Calculated properties

| compound | system | method | remark | result |
|---|---|---|---|---|
| unimolecular decomposition of the free CHBr2 cation to H + CBr2⁺ | - | ωB97M-V//ωB97X-D3(BJ) | not checked against measurements | dissociation energy (T = 0 K) 4.48 eV |
| NH2N adsorbed on W(110) | - | rev-vdW-DF2 | - | minimum bond length from adsorbed-species nitrogen to surface tungsten 2.05 Å; nitrogen–nitrogen bond length in the adsorbate 1.43 Å; N-H bond length of the adsorbed species 1.03 Å |
| substrate-free ZrO2 film 7 cation layers thick, cut parallel to the (100) plane of the monoclinic P21/c crystal | zero adsorbate coverage | one-shot HSE06 on r2SCAN+rVV10 orbitals and geometries | not checked against measurements | specific surface energy (mean of both faces) 1.9 J/m²; energy measured from that of the bulk P21/c monoclinic structure 457.5 meV per cation |
| polar orthorhombic (Pca21) Hf0.5Zr0.5O2 with Ce on 12.5% of the cation sites | all stresses relaxed to zero, one SQS model Hf14Zr14Ce4O64, homogeneous (not domain-wall) switching with polar and spacer layers swapped | r2SCAN | not checked against measurements | energy of the switched state relative to the initial state, with the dopant sites unchanged 5.0 meV per formula unit; half of the polarisation reversal 2P_s along the c-axis 46.2 μC/cm2 |
| an isolated pair of neutral Sn and Xe atoms | lowest electronic state found, classical scattering by the repulsive part of the potential, by centre-of-mass energy | scalar-relativistic LDA | not checked against measurements | momentum transfer cross-section σmt at a collision energy of 100 eV 5.98 Å²; momentum transfer cross-section σmt at a collision energy of 300 eV 3.75 Å²; momentum transfer cross-section σmt at a collision energy of 1000 eV 2.12 Å²; momentum transfer cross-section σmt at a collision energy of 3000 eV 1.13 Å² |
| Cu2O(100) with 5.6 bridging OH per nm² (a model of copper's native oxide) | reaction [C2H3O2]* + Ru(tmm)(CO)3 → [C2H3O2]Ru(tmm)(CO)2* + CO (Ru(tmm)(CO)3 = tricarbonyl(trimethylenemethane)ruthenium) at a full inhibitor layer of acetic acid (bound by AcOH + OH* → C2H3O2* + H2O; 5.6 per nm²), 1.43 nm² cell, gas at 10 Pa | transition-state theory on optB88-vdW//r2SCAN+rVV10 | not checked against measurements; the separated products may be too high; with estimated vibrations | log10 k in s⁻¹ for the product desorption step at 250 °C 12.5 |
| clean Ru(0001) surface | C atom (bonded to H, 2 C and Ru; one of 5 alike) of intact adsorbed RuCpEt(CO)2, surface coverage 0.99 nm⁻² | r2SCAN+rVV10 | at best metastable, as a reacted form is lower | bonded C–H distance 1.08 Å; d_min(C–C) 1.41 Å; length of the longest carbon–carbon bond 1.42 Å; bonded C–Ru distance 2.33 Å; height along the surface normal, measured from the adsorbate-free slab's topmost heavy atom 3.3 Å |
| N on O's site in a stack of amorphous HfO2 and amorphous SiO2 between TiN(001) electrodes with 1.7 more O per nm² | 10.5 Å from the electrode's outer plane at interface 1 (with the amorphous HfO2) and 1.7 Å from the boundary between the oxides, in the amorphous HfO2, at a site bonded to 3 Hf, 8.6×10¹³ per cm² | r2SCAN | one site in one model; the charge is unsure | charge state q(EF = EF,electrode) -1 e |